| compound | case | functional | remark | energy of the final state relative to the neutral site alone and HF in the gas [eV] |
|---|---|---|---|---|
| regular near-interface Si-N bond for nitrided SiO$_2$ on polar-face 4H-SiC | 0.3 Å into the amorphous SiO2 from interface 1, the Si face, (0001), of 4H-SiC against nitrided SiO2, total charge 0, reaction: Si-N + HF → Si-F + H-N | HSE06 | one path at one site in one model; an end point may not be fully relaxed; not checked against measurements | 1.10 |
| O-vacancy defect near the interface of an amorphous HfO$_2$ film on amorphous SiO$_2$ (model #2) | 1.2 Å into the amorphous SiO2 from interface 1, total charge 0, reaction: Si-Si + HF → Si-F + H-Si | RPBE | one path at one site in one model; an end point may not be fully relaxed; may include a change elsewhere in the stack; the products have a lower arrangement; not checked against measurements | 0.12 |